1. Y5CoZn4 in P4/mmm: r²SCAN worst-axis ρ_0λ 34.9 ×10⁻¹⁶ Ω m²
2. CaGaAl2 in Pnma, no. 62: r²SCAN density of states at the Fermi energy 0.28 per eV per atom
3. Cs2Pt(CN)4Br2 in C2/c, no. 15: r²SCAN elastic constant C46 3.0 GPa
4. BaNi2In in Cmcm: r²SCAN site-resolved magnetic moment (Ni) 0.40 μ_B
5. C2H24Co2N22O8 in P-1, no. 2: r²SCAN+rVV10 theoretical energy gap 2.21 eV
6. Ca4Rh4Si3 in C2/c: r²SCAN plasma frequency 2.22 eV, root-mean-square Fermi velocity 2.74 ×10⁵ m/s, resistivity–mean free path product (ρλ) 30.2 ×10⁻¹⁶ Ω m², smallest principal plasma frequency 1.75 eV, maximum plasma frequency 2.84 eV, product of resistivity and electron mean free path along the most favourable axis 21.7 ×10⁻¹⁶ Ω m²
7. ZrIr3Al2 in P4/mmm, no. 123: r²SCAN density of states at the Fermi energy 0.27 per eV per atom
8. Ag4Au4Ge in I4/mmm, no. 139: r²SCAN bare intraband plasma frequency ħω_p 5.99 eV, lowest principal unscreened plasma frequency 5.93 eV, localized surface plasmon resonance quality factor −ε_1/ε_2 at 633 nm 1.6, solar absorptance α_s (opaque) 24 %, daylight transmission at 10 nm thickness 35 %, bandwidth of hyperbolic dispersion 0.00 eV